Computed values

CuSrSi2 (No. 63) was studied in DFT-HSE06, where its formation enthalpy equals -0.32 eV/atom. Within DFT-r2SCAN, Zr6Ga2CN (C2/m) (1 + 1 superlattice) is found to have a formation enthalpy of -1.02 eV/atom. VPd2Pt2 (P4/n) (2 + 2 superlattice) was studied in PET-OMat-S (machine-learned potential), where its formation enthalpy equals -0.32 eV/atom. Al2ZnAg2Cu2Mn (No. 99) (1:1 superlattice) was studied in vdW-DF-cx (remark: doubtful: it includes the strain energy of another functional's geometry), where its formation enthalpy equals -0.09 eV/atom. Measurements on LaC2 (I4/mmm) find a formation enthalpy of -17 kcal/mol, or -0.246 eV/atom (298 K). tetragonal LaC2 was studied in RPA@r2SCAN (remark: doubtful: it includes the strain energy of another functional's geometry), where its formation enthalpy equals -0.28 eV/atom. Rh2MnLa2 (No. 71) was studied in DFT-r2SCAN, where its formation enthalpy equals -0.62 eV/atom. Within MACE-MPA-0 (machine-learned potential), RuWHf4 (No. 123) is found to have a formation enthalpy of -0.18 eV/atom. In experiments on MoO2 (monoclinic, P21/c), the formation enthalpy is -589 kJ/mol, or -2.03 eV/atom. Within rev-vdW-DF2, MoO2 (No. 160) is found to have a formation enthalpy of -2.08 eV/atom. Within DFT-HSE06, SnVO4 (No. 65) (1:1 superlattice) (remark: doubtful: it includes the strain energy of another functional's geometry) is found to have a formation enthalpy of -2.11 eV/atom. Within optB86b-vdW, CuRuSc2 (No. 225) (remark: doubtful: it includes the strain energy of another functional's geometry) is found to have a formation enthalpy of -0.47 eV/atom. Within RPA@r2SCAN, PtSeS (No. 156) is found to have a formation enthalpy of -0.42 eV/atom. Within OFR2, GaZn2Rh (No. 11) (remark: doubtful: it includes the strain energy of another functional's geometry) is found to have a formation enthalpy of -0.34 eV/atom. Mg3ZnS4 (P-43m) was studied in vdW-DF2, where its formation enthalpy equals -1.57 eV/atom. Sn4CoOs (No. 97) was studied in DFT-r2SCAN (remark: doubtful: it includes the strain energy of another functional's geometry), where its formation enthalpy equals 0.12 eV/atom. As measured, HfSiO4 (I41/amd) has a formation enthalpy of -2050.6 kJ/mol (hafnon (zircon structure), 298 K, drop solution calorimetry). HfSiO4 (No. 141) was studied in DFT-HSE06, where its formation enthalpy equals -3.39 eV/atom. Within DFT-HSE06, Ir2Ti2Lu (No. 139) (remark: doubtful: it includes the strain energy of another functional's geometry) is found to have a formation enthalpy of -0.93 eV/atom. Ta5V5Ru2 (Pmmm) (1 + 1 superlattice) was studied in MS-PBEl (remark: doubtful: it includes the strain energy of another functional's geometry), where its formation enthalpy equals -0.17 eV/atom. Within DFT-r2SCAN, ordered HgGeSe0.5S0.5 (No. 25) (1:1 superlattice) (remark: doubtful: it relaxed to a cell whose proportions differ from the given one's by over 8%) is found to have a formation enthalpy of -0.10 eV/atom. Within RPA@r2SCAN, Zr2InN (R-3m) is found to have a formation enthalpy of -1.13 eV/atom. Within MS-B86bl, RhIr2Co2 (No. 83) (1:1 superlattice) (remark: doubtful: it includes the strain energy of another functional's geometry) is found to have a formation enthalpy of 0.06 eV/atom. Ni2YbAs2 (No. 139) was studied in DFT-HSE06 (remark: doubtful: it includes the strain energy of another functional's geometry), where its formation enthalpy equals -0.75 eV/atom. Within DFT-HSE06, Sn3Ge3S2Se2Te2 (Pmn21) (2 + 2 superlattice) is found to have a formation enthalpy of -0.19 eV/atom. Al4Cu (No. 12) was studied in DFT (LDA) (remark: doubtful: it includes the strain energy of another functional's geometry), where its formation enthalpy equals -0.05 eV/atom. Within DFT-PBEsol, Ni3Cu3Rh2 (No. 59) (2:2 superlattice) is found to have a formation enthalpy of 0.07 eV/atom.